Crystal & Space group & Method & Result \\
\hline
MgZrSi & P4/nmm & r²SCAN & mass per unit volume 4.29 g/cm³; energy relative to competing phases 142 meV atom⁻¹; crystal binding energy relative to isolated atoms 4.53 eV per atom; electronic DOS g(E$_{F}$) 0.37 per eV per atom \\
K2Cd2Te3 & Cmc21 & r²SCAN & mass per unit volume 4.31 g/cm³; crystal binding energy relative to isolated atoms 2.37 eV per atom \\
CsBaAsP$_{6}$ & P2$_{1}$/m & GGA-PBEsol & mass per unit volume 3.18 g/cm³ \\
La$_{2}$GeI$_{2}$ & P$\bar{3}$m1 & r2SCAN+D4 & mass per unit volume 5.24 g/cm³; energy relative to competing phases -19 meV atom⁻¹ \\